Calculations on diffusion of the Si self-interstitial along the coincidence interface of C54 TiSi2(001) with N-terminated TiN(111) (7:19 surface cell match, 4.2° rotation, TiN strained by -3.1% and -3.6%, a < b < c setting) with RPBE (remark: the same calculation in r2SCAN missed its lab check; an idealized interface) yield a segregation energy relative to the same defect in bulk TiSi₂ (negative = favourable) of -1.98 eV.
Calculations on diffusion of the pair of substitutional P and a vacancy on Ti sites along the (113) twin boundary in C54 TiSi2 (with a the shortest axis and c the longest) with PBEsol (remark: not checked against measurements; the defect's lowest form includes an antisite, and might come apart) yield a segregation energy relative to the same defect in bulk TiSi₂ (negative = favourable) of -4.34 eV.